Q: What does DFT (PBEsol) give for ScNbSi2 in Pmn21 (+2.4% biaxial strain in the (010) plane, other dimensions held)?
A: The mean distance to the closest neighbouring atom is 2.561 Å, the shortest Si–neighbor distance in the first coordination shell is 2.454 Å and the maximum first-shell Si–neighbour separation r_max is 2.965 Å.

Q: What does DFT (PBE) give for IrPt3 in P4/mmm (+1.2% shear strain between [100] and [001])?
A: The mean distance to the closest neighbouring atom is 2.750 Å, the shortest Pt–neighbor distance in the first coordination shell is 2.735 Å and the maximum first-shell Pt–neighbour separation r_max is 2.850 Å.

Q: What does DFT (PBEsol) give for yttrium orthophosphate (YPO₄) in I4₁/amd, #141 (lattice parameters set to ScPO₄ values)?
A: The mean distance to the closest neighbouring atom is 1.624 Å and the ⟨d_NN⟩ (Y site, 8-fold coordination) is 2.227 Å.

Q: What does DFT (PBEsol) give for zirconium orthosilicate (ZrSiO₄) in F4̄3m, #216 (ε_biax = -1.5% in the (110) plane, all other strains zero)?
A: The mean distance to the closest neighbouring atom is 1.663 Å, the shortest Zr–neighbor distance in the first coordination shell is 1.919 Å and the maximum first-shell Zr–neighbour separation r_max is 1.925 Å.